Formula  System  Functional  Remark  Result
3C-carborundum  Fe incorporated on the Si sublattice, 3C polytype, charge +1, spin 1/2, about D2d symmetry, nucleus: C with 4 Si at 1.88 to 1.89 Å, 3.62 Å from the atom with the most spin, mean of 4 alike  r2SCAN on HSE06 geometries  the ground state is unsure; may be spin-contaminated; in a test radical the isotropic part was over 25% off the all-electron value  isotropic ¹³C hyperfine coupling a 2.03 MHz; axial ¹³C hyperfine coupling b (A∥ = a + 2b) 0.86 MHz
p(2×2)-O/Ir(111) (0.25 ML, fcc hollow)  Mo atom (in Cl3MoO; bonded to O and 3 Cl, and to O of the surface) of reacted MoOCl4 (split into Cl3MoO (on Ir and O) and Cl (on Ir)), surface coverage 0.98 nm⁻²  PBEsol ΔSCF on r2SCAN+rVV10 geometries  not checked against measurements; other products may be lower; less sure for a transition metal in a compound  core-level Mo 3d5/2 binding-energy shift (relative to Mo bonded to O and 4 Cl in gaseous MoOCl4, after adding the adsorbate-free surface's work function) -4.03 eV